Calculated properties

## BiVSbO6 in No. 15
r2SCAN+U results
remark: has imaginary modes
phonon ω_min (imaginary modes negative): -57 1/cm
high-frequency edge of the phonon DOS: 706 1/cm
highest zone-center longitudinal optical phonon frequency: 706 1/cm

## SbNS in No. 14
r2SCAN+rVV10 results
remark: has imaginary modes
phonon ω_min (imaginary modes negative): -19 1/cm
high-frequency edge of the phonon DOS: 2396 1/cm

## FrTa(AsO4)2 in No. 12
r2SCAN results
remark: has imaginary modes
phonon ω_min (imaginary modes negative): -29 1/cm
high-frequency edge of the phonon DOS: 1020 1/cm

## BiCoO3 in Pnma
r2SCAN+U results
remark: has imaginary modes
phonon ω_min (imaginary modes negative): -37 1/cm
high-frequency edge of the phonon DOS: 605 1/cm

## antiperovskite rubidium auride oxide
r2SCAN+rVV10 results
remark: has imaginary modes
phonon ω_min (imaginary modes negative): -20 1/cm

## BaSr2TeO6 in No. 14
r2SCAN results
remark: has imaginary modes
phonon ω_min (imaginary modes negative): -75 1/cm
high-frequency edge of the phonon DOS: 695 1/cm
highest zone-center longitudinal optical phonon frequency: 695 1/cm

## Ca6Ge2NF in No. 225
r2SCAN results
remark: has imaginary modes
phonon ω_min (imaginary modes negative): -60 1/cm
high-frequency edge of the phonon DOS: 499 1/cm
highest zone-center longitudinal optical phonon frequency: 491 1/cm

## Sr2BiZrO6 in No. 14
r2SCAN results
remark: has imaginary modes
phonon ω_min (imaginary modes negative): -433 1/cm

## AgAsO3 in No. 12
r2SCAN results
remark: has imaginary modes
phonon ω_min (imaginary modes negative): -19 1/cm
high-frequency edge of the phonon DOS: 755 1/cm

## Ba3GeO5 in No. 160
r2SCAN results
remark: has imaginary modes
phonon ω_min (imaginary modes negative): -36 1/cm
high-frequency edge of the phonon DOS: 748 1/cm
highest zone-center longitudinal optical phonon frequency: 748 1/cm

## NiV4S8 in No. 12
r2SCAN results
remark: has imaginary modes
phonon ω_min (imaginary modes negative): -293 1/cm

## VO(AsO4) (vanadyl arsenate) in No. 62
r2SCAN results
remark: has imaginary modes
phonon ω_min (imaginary modes negative): -40 1/cm
high-frequency edge of the phonon DOS: 1091 1/cm

## MnRhAsO6 in No. 163
r2SCAN+U results
remark: has imaginary modes
phonon ω_min (imaginary modes negative): -115 1/cm

## NaBe2(BO3)F2 (sodium beryllium borate fluoride) in No. 5
r2SCAN results
remark: has imaginary modes
phonon ω_min (imaginary modes negative): -41 1/cm
high-frequency edge of the phonon DOS: 1435 1/cm
highest zone-center longitudinal optical phonon frequency: 1426 1/cm

## Mg2RuH6 in No. 225
r2SCAN results
remark: has imaginary modes
phonon ω_min (imaginary modes negative): -212 1/cm
high-frequency edge of the phonon DOS: 2053 1/cm

## elpasolite Cs2KScCl6 in No. 225
r2SCAN+rVV10 results
remark: has imaginary modes
phonon ω_min (imaginary modes negative): -24 1/cm
high-frequency edge of the phonon DOS: 357 1/cm
highest zone-center longitudinal optical phonon frequency: 357 1/cm

## Cu2Cr2O7 (cuprous dichromate) in No. 15
r2SCAN+U results
remark: has imaginary modes
phonon ω_min (imaginary modes negative): -46 1/cm

## SrLa3MgAlO8 in No. 38
r2SCAN results
remark: has imaginary modes
phonon ω_min (imaginary modes negative): -24 1/cm
high-frequency edge of the phonon DOS: 763 1/cm
highest zone-center longitudinal optical phonon frequency: 751 1/cm

## AuAsP2O8 in C2/m
r2SCAN results
remark: has imaginary modes
phonon ω_min (imaginary modes negative): -99 1/cm
high-frequency edge of the phonon DOS: 1308 1/cm
highest zone-center longitudinal optical phonon frequency: 1307 1/cm

## AgInTiS3 in No. 63
r2SCAN results
remark: has imaginary modes
phonon ω_min (imaginary modes negative): -47 1/cm

## SrHf(PO4)2 in No. 147
r2SCAN results
remark: has imaginary modes
phonon ω_min (imaginary modes negative): -66 1/cm
high-frequency edge of the phonon DOS: 1230 1/cm
highest zone-center longitudinal optical phonon frequency: 1229 1/cm

## K4P2O7 (TKPP) in No. 194
r2SCAN results
remark: has imaginary modes
phonon ω_min (imaginary modes negative): -131 1/cm
high-frequency edge of the phonon DOS: 1179 1/cm
highest zone-center longitudinal optical phonon frequency: 1179 1/cm

## Cr2Te4O11 in No. 14
r2SCAN+U results
remark: has imaginary modes
phonon ω_min (imaginary modes negative): -41 1/cm
high-frequency edge of the phonon DOS: 837 1/cm
highest zone-center longitudinal optical phonon frequency: 837 1/cm

## TiF3 (titanous fluoride) in No. 15
r2SCAN+U results
remark: has imaginary modes
phonon ω_min (imaginary modes negative): -86 1/cm
high-frequency edge of the phonon DOS: 696 1/cm
highest zone-center longitudinal optical phonon frequency: 696 1/cm